compound & space group & case & method & remark & result \\
\hline
GaAlSe3 & R3c & neutral Ga-on-Al antisite, 30-atom cell, from the pure elements & r²SCAN+D4 & doubtful: it includes the strain energy of another functional's geometry & defect formation energy 1.09 eV \\
Fe2Pt4Pd3 & C2/m & - & PBEsol+DMFT & - & largest lasting moment of a d shell in the paramagnet 2.865 μB; largest instantaneous moment of a d shell 3.010 μB \\
TiSiO4 & F-43m & neutral Li interstitial, 24-atom cell & r²SCAN+D3(BJ) & - & calculated widest gap near the Fermi level 4.613 eV; calculated gap between filled and empty levels 0.000 eV \\
Ti8Ru3Pd & P4/mmm & neutral titanium-on-ruthenium antisite defect (site 1 of 2), 48-atom cell & r²SCAN & - & mean outward shift of the defect site's first shell of neighbours 0.057 Å; largest shift of a host atom 0.059 Å \\
HfZrZn4 & F-43m & - & mBEEF & - & density of states within about 0.4 eV of the Fermi level 0.953 states/eV per atom \\
(010)-oriented Ca3Ni2Ga4 surface & C2/m & 4.3 Å film & r²SCAN & - & surface energy 0.98 J/m² \\
Pt5Cu2Ga & Pbam & (100) surface, 8.1 Å film & HISS & doubtful: it includes the strain energy of another functional's geometry & surface energy 2.05 J/m² \\
BaPt2GeBi & P2_1/m & - & HISS & - & calculated band gap 0.00 eV \\